Simulation summary

L12 Pt3Zr (space group Pm-3m, #221), biaxially strained by +1.5% in the (001) plane; PBEsol; D(E) averaged from about 0.2 eV below to about 0.2 eV above E_F 0.144 states/eV per atom; energy difference ΔE with respect to the unstrained lattice 7.803 meV atom⁻¹; avg. in-plane stress (+ = tension) 5.096 GPa; average band velocity magnitude at E_F 3.857 10⁵ m/s